First-principles data

(0001)-oriented α-Al₂O₃ with a hydroxylated surface, 15.3 bridge-bonded OH per nm², reaction O-H* + (O)2MoCl3* → (O)3MoCl2* + HCl (later ligand exchange; following O-H* + MoCl5 → O-MoCl4* + HCl and then O-H* + O-MoCl4* → (O)2MoCl3* + HCl; the grafted Mo is bonded to two O and one OH of the surface), in-plane supercell area 1.37 nm² by RPBE//r2SCAN+rVV10 (remark: not checked against measurements; the initial surface has a lower form) → reaction energy to the separated products 0.29 eV, ΔE_rxn (adsorbed products, before desorption) 0.18 eV
amorphous SiO₂ with 4.1 OH/nm², reaction [C2H3O2]* + Ru(tmm)(CO)3 → [C2H3O2]Ru(tmm)(CO)2* + CO (Ru(tmm)(CO)3 = tricarbonyl(trimethylenemethane)ruthenium) at a full inhibitor layer of acetic acid (bound by AcOH + OH* → C2H3O2* + H2O; 3.4 per nm²), in-plane cell area 1.45 nm² by r2SCAN+rVV10 (remark: not checked against measurements; one patch of a glass that a learned potential made; the slab has a lower form) → ΔE_rxn (separated reactants → adsorbed products) 0.76 eV, reaction energy to the fully separated products, referenced to the separated reactants 0.91 eV
bare TiN(100), reaction MoCl5 → MoCl4* + Cl* at a full inhibitor layer of methanethiol (bound by MeSH → CH3S* + ½ H2; 6.2 per nm²), less one molecule per cell,, 1.78 nm² cell by optB88-vdW//r2SCAN+rVV10 (remark: not checked against measurements; other bonds change too) → ΔE_rxn (separated reactants → adsorbed products) -2.13 eV
the reaction RhI3* → RhI2* + I* on Rh(111) by r2SCAN+rVV10//rev-vdW-DF2 (remark: this method puts whole depositions too far uphill; the slab's lower magnetic state isn't used) → reaction energy for separately adsorbed reactants and products -0.05 eV